Simulation summary

Q: What does r2SCAN meta-GGA give for the (0 1 1) surface of La₃CSb in Cmcm?
A: The surface formation energy is 0.69 J m-2.

Task: estimate the r2SCAN meta-GGA result for the (110) surface of Au3Cd in Pm-3m.
Answer: surface formation energy 0.90 J m-2

Task: estimate the r2SCAN meta-GGA result for the (3 3 1) surface of MgRu₂Sb in Fm-3m.
Answer: surface formation energy 1.91 J m-2

Q: What does r2SCAN+rVV10 give for the (2 2 -1) surface of Sn₆S₅ in C2/m?
A: The surface formation energy is 0.26 J m-2.

Q: What does r2SCAN+U give for the (1 1 0) surface of BiMnGaO₅ in Pbam?
A: The surface formation energy is 1.06 J m-2.

Task: estimate the r2SCAN meta-GGA result for the (1 1 0) surface of Hf₃Ni₃Sb₄ in I-43d (ISPIN = 1) (remark: may be polar).
Answer: surface formation energy 1.45 J m-2

Q: What does r2SCAN meta-GGA give for the (2 1 1) surface of double perovskite barium indium niobate?
A: The surface formation energy is 1.31 J m-2.

Task: estimate the r2SCAN meta-GGA result for the (101) surface of NaSb in P21/c.
Answer: surface formation energy 0.23 J m-2

Task: estimate the r2SCAN meta-GGA result for the (2 1 0) surface of half-Heusler ZrRhSb (remark: may be polar).
Answer: surface formation energy 1.87 J m-2

Task: estimate the r2SCAN meta-GGA result for the (0 0 1) surface of CaCoSi₂ in P2₁/m (ISPIN = 1).
Answer: surface formation energy 1.19 J m-2

Task: estimate the r2SCAN+rVV10 result for the (4 0 1) surface of Ba₃Cd₂Bi₂Sb₂ in C2/m.
Answer: surface formation energy 0.61 J m-2

Task: estimate the r2SCAN meta-GGA result for the (0 0 1) surface of ZrTi₂N₄ in Cmcm.
Answer: surface formation energy 1.67 J m-2

Q: What does r2SCAN meta-GGA give for the (105) surface of CsPt2P2 in I4/mmm?
A: The surface formation energy is 0.18 J m-2.

Task: estimate the r2SCAN meta-GGA result for the (1 1 2) surface of MgFeCo in Imma.
Answer: surface formation energy 1.82 J m-2

Q: What does r2SCAN meta-GGA give for the (101) surface of SrMg2Au4 in I4/mmm?
A: The surface formation energy is 0.90 J m-2.

Q: What does r2SCAN meta-GGA give for the (10-13) surface of SrBe₃O₄ in P-62c?
A: The surface formation energy is 1.38 J m-2.

Task: estimate the r2SCAN+rVV10 result for the (3 1 1) surface of strontium aluminum niobate (Sr₂AlNbO₆) in Fm-3m.
Answer: surface formation energy 1.63 J m-2

Task: estimate the r2SCAN meta-GGA result for the (1 2 -1) surface of SmGd₃Al₄O₁₂ in Pm.
Answer: surface formation energy 1.61 J m-2

Q: What does r2SCAN+rVV10 give for the (0 0 1) surface of LiLa₃Ti₄O₁₂ in Cm?
A: The surface formation energy is 1.32 J m-2.

Q: What does r2SCAN+rVV10 give for the (1 0 1) surface of PrPd₂Sn₄ in Cmcm?
A: The surface formation energy is 1.16 J m-2.

Q: What does r2SCAN meta-GGA give for the (1 1 1) surface of CuNi₂O₄ in Fd-3m?
A: The surface formation energy is 1.29 J m-2.

Task: estimate the r2SCAN meta-GGA result for the (111) surface of MnGaAl2 in P42/mnm.
Answer: surface formation energy 1.42 J m-2

Q: What does r2SCAN meta-GGA give for the (10-14) surface of Sc2SnP in R-3m?
A: The surface formation energy is 0.84 J m-2.

Task: estimate the r2SCAN meta-GGA result for the (110) surface of Zr2Cd in I4/mmm.
Answer: surface formation energy 1.64 J m-2